Calculated properties

clean W(110), reaction HfCl4 → HfCl3* + Cl* at a full inhibitor layer of (tert-butyl)(dimethylamino)dimethylsilane (bound by SiMe2(tBu)(NMe2) → SiC8H20N* + ½ H2; 2.0 per nm²), less one molecule per cell,, 1.48 nm² surface unit cell | r2SCAN+rVV10 | Bader atomic charge of the W atom taking part in the reaction, at the transition state: -0.01 e | Bader atomic charge of the Hf atom taking part in the reaction, at the transition state: 1.83 e | Bader atomic charge of the Cl atom taking part in the reaction, at the transition state: -0.68 e